Simulation summary

[DFT-PBEsol] (11-20)-oriented AlGaP2 surface (P3m1), t_film = 9.6 Å: valence band maximum below the vacuum level = 5.6 eV
[DFT (r2SCAN)] Cd2As2O7, (110) film, about 11 Å thick: valence band maximum below the vacuum level = 7.6 eV
[HSE06@PBE] zinc-blende InP (F-43m), (110) surface, 12.5 Å film: valence band maximum below the vacuum level = 5.6 eV; vs observed: ionisation energy 5.69 eV ((110) face, photothreshold)
[DFT-PBEsol] stishovite (SiO2) (P42/mnm), (101) surface, 11.3 Å film: valence band maximum below the vacuum level = 7.0 eV; vs observed: SiO2 (amorphous): ionisation energy 9.4 eV